Simulation summary

Crystal  Symmetry  System  Functional  Remark  Result
m-HfO$_{2}$  -  Se-for-O substitution (Se$_\text{O}$), charge +1, spin 1/2, on the O site with 3 Hf at a mean 2.08 Å, about C1 symmetry, nucleus: O with 4 Hf at 2.13 to 2.32 Å, 2.93 Å from the atom with the most spin  HSE06 hybrid DFT  this charge is never the stable one  Fermi contact hyperfine coupling a$_{iso}$ of ¹⁷O -9.62 MHz; axial component of the ¹⁷O hyperfine tensor, (A∥ − A$_{iso}$)/2 -2.91 MHz; ¹⁷O C$_{Q}$ -1.03 MHz; η$_{EFG}$ 0.48; atomic spin population (Voronoi partitioning) 0.019 electrons; s-orbital spin population in the atom's PAW sphere 0.001 electrons
ordered Hf$_{0.5}$Zr$_{0.5}$O$_{2}$  Pc  Al–W complex (Al$_\text{Zr}$–W$_\text{Hf}$), polar orthorhombic phase, Hf and Zr in alternate (001) planes, charge 0, spin 1/2, about C1 symmetry, nucleus: O with 1 W at 2.06 Å, 2 Zr at 2.12 to 2.24 Å, 1 Hf at 2.35 Å and 1 O at 2.37 Å, 2.06 Å from the atom with the most spin  DD-PBE0 on HSE06 geometries  -  Fermi contact hyperfine coupling a$_{iso}$ of ¹⁷O 0.06 MHz; axial component of the ¹⁷O hyperfine tensor, (A∥ − A$_{iso}$)/2 -5.93 MHz; ¹⁷O C$_{Q}$ -3.05 MHz; atomic spin population (Voronoi partitioning) 0.040 electrons
sapphire (Al$_{2}$O$_{3}$)  -  Be-for-Al substitution (Be$_\text{Al}$), charge +1, spin 1, about C1 symmetry, nucleus: O with 4 Al at 1.87 to 2.03 Å, 2.48 Å from the atom with the most spin  r2SCAN on HSE06 geometries  in a test radical the isotropic part was over 25% off the all-electron value  Fermi contact hyperfine coupling a$_{iso}$ of ¹⁷O -11.5 MHz; axial component of the ¹⁷O hyperfine tensor, (A∥ − A$_{iso}$)/2 -12.2 MHz
MgO  Fm-3m  Na on Mg's site next to a vacancy of O, charge 0, spin 1/2, about C4v symmetry, nucleus: O with 5 Mg at 2.02 to 2.11 Å and 1 Na at 2.21 Å, 4.8 Å from the atom with the most spin, mean of 4 alike  DD-PBE0 on HSE06 geometries  -  Fermi contact hyperfine coupling a$_{iso}$ of ¹⁷O -8.77 MHz; axial component of the ¹⁷O hyperfine tensor, (A∥ − A$_{iso}$)/2 -1.87 MHz; ¹⁷O C$_{Q}$ 1.16 MHz; atomic spin population (Voronoi partitioning) 0.011 electrons
monoclinic Ga$_{2}$O$_{3}$  -  Be–Li complex (Be$_\text{Ga}$–Li$_\text{Ga}$), charge -2, spin 1/2, on the Ga site with 4 O at a mean 1.84 Å and the Ga site with 6 O at a mean 2.00 Å, about C1 symmetry, nucleus: O with 3 Ga at 1.86 to 1.95 Å, 2.67 Å from the atom with the most spin  r2SCAN on HSE06 geometries  in a test radical the isotropic part was over 25% off the all-electron value  Fermi contact hyperfine coupling a$_{iso}$ of ¹⁷O -17.5 MHz; axial component of the ¹⁷O hyperfine tensor, (A∥ − A$_{iso}$)/2 -13.8 MHz
hafnon (HfSiO$_{4}$)  -  F–Si complex (F$_\text{O}$–Si$_\text{Hf}$), charge +2, spin 1/2, about C1 symmetry, nucleus: O with 1 Si at 1.57 Å and 1 Hf at 2.06 Å, 2.55 Å from the atom with the most spin  PBEsol on HSE06 geometries  -  Fermi contact hyperfine coupling a$_{iso}$ of ¹⁷O -12.6 MHz; axial component of the ¹⁷O hyperfine tensor, (A∥ − A$_{iso}$)/2 -22.8 MHz; ¹⁷O C$_{Q}$ -2.31 MHz; atomic spin population (Voronoi partitioning) 0.145 electrons
alpha-quartz SiO$_{2}$  P3$_{2}$21  C–S complex (C$_\text{O}$–S$_\text{O}$), charge +1, spin 1/2, about C1 symmetry, nucleus: O with 2 Si at 1.60 to 1.62 Å, 2.73 Å from the atom with the most spin  r2SCAN on HSE06 geometries  in a test radical the isotropic part was over 25% off the all-electron value  Fermi contact hyperfine coupling a$_{iso}$ of ¹⁷O -23.8 MHz; axial component of the ¹⁷O hyperfine tensor, (A∥ − A$_{iso}$)/2 -3.55 MHz
A-type La$_{2}$O$_{3}$  -  Bi-for-La substitution (Bi$_\text{La}$), charge +1, spin 1/2, about C3v symmetry, nucleus: O with 5 La at 2.53 to 2.77 Å, 3.15 Å from the atom with the most spin, mean of 3 alike  PBEsol on HSE06 geometries  this charge is never the stable one  Fermi contact hyperfine coupling a$_{iso}$ of ¹⁷O -6.59 MHz; axial component of the ¹⁷O hyperfine tensor, (A∥ − A$_{iso}$)/2 -11.7 MHz; ¹⁷O C$_{Q}$ -1.31 MHz; atomic spin population (Voronoi partitioning) 0.082 electrons